DFT results

crystal  symmetry  system  theory  density of states N(E) averaged over approximately E_F ± 0.4 eV [states/eV per atom]
monoclinic ordered MoSe0.5Te1.5  P21/m, No. 11  neutral Te vacancy (site 3 of 3), supercell of 24 atoms  r²SCAN+D3(BJ)  0.347